Na3Sc2AlSb3H3 in R3 by r²SCAN (remark: without LO-TO splitting) -> highest phonon wavenumber at q = 0 (without LO–TO splitting) 1503 cm⁻¹
zinc-blende BeO, -1.5% (001) biaxial strain by r²SCAN (remark: without LO-TO splitting) -> highest phonon wavenumber at q = 0 (without LO–TO splitting) 723 cm⁻¹; vs experiment: unstrained BeO (bromellite, P63mc): highest zone-centre phonon 1097 cm⁻¹ (Raman)
Heusler FeCo2Ge in Fm-3m, [111] axis strained uniaxially by +1.6% by r²SCAN (remark: without LO-TO splitting) -> highest phonon wavenumber at q = 0 (without LO–TO splitting) 255 cm⁻¹
A15 Mo3Sn in Pm-3n, -2% (001) biaxial strain by r²SCAN (remark: without LO-TO splitting) -> highest phonon wavenumber at q = 0 (without LO–TO splitting) 265 cm⁻¹
InAlPAs in Pmm2, +0.75% uniaxial strain along [001] by HSE (remark: without LO-TO splitting) -> highest phonon wavenumber at q = 0 (without LO–TO splitting) 418 cm⁻¹
D0a NbNi3, [010] axis strained uniaxially by +1% by GGA-PBEsol (remark: without LO-TO splitting) -> highest phonon wavenumber at q = 0 (without LO–TO splitting) 268 cm⁻¹
RbLiPtF6 in P312 by GGA-PBEsol (remark: without LO-TO splitting) -> highest phonon wavenumber at q = 0 (without LO–TO splitting) 582 cm⁻¹
Cd2C3 in C2/m by r²SCAN (remark: without LO-TO splitting) -> highest phonon wavenumber at q = 0 (without LO–TO splitting) 1702 cm⁻¹
TiZr4Zn3 in P4/mmm by PET-OMat-S (machine-learned potential) (remark: without LO-TO splitting) -> highest phonon wavenumber at q = 0 (without LO–TO splitting) 224 cm⁻¹
In5GaAl2O12 in P1 by GGA-PBEsol (remark: without LO-TO splitting) -> highest phonon wavenumber at q = 0 (without LO–TO splitting) 690 cm⁻¹
BaSr2CaTe4 in Cmmm by r²SCAN (remark: without LO-TO splitting) -> highest phonon wavenumber at q = 0 (without LO–TO splitting) 175 cm⁻¹
AlAsSiSe in P3m1 by optB88-vdW (remark: without LO-TO splitting) -> highest phonon wavenumber at q = 0 (without LO–TO splitting) 489 cm⁻¹
Sc4Cu4O4SSe3 in P4mm by r²SCAN (remark: without LO-TO splitting) -> highest phonon wavenumber at q = 0 (without LO–TO splitting) 649 cm⁻¹
CaO3 in Aea2 by r²SCAN (remark: without LO-TO splitting) -> highest phonon wavenumber at q = 0 (without LO–TO splitting) 928 cm⁻¹
LaPdIrGe2 in I-4m2 by SevenNet-0 (machine-learned potential) (remark: without LO-TO splitting) -> highest phonon wavenumber at q = 0 (without LO–TO splitting) 207 cm⁻¹
Ta5Rh in P4/mmm by PET-OMat-S (machine-learned potential) (remark: without LO-TO splitting) -> highest phonon wavenumber at q = 0 (without LO–TO splitting) 177 cm⁻¹